Simulation summary

r²SCAN run on Ge3C [#160] finished: density of states within about 0.2 eV of the Fermi level = 0.114 states/eV per atom
GGA-PBEsol run on Mg4ZrGeO8 [C2/m] finished: volume = 11.1 Å³ per atom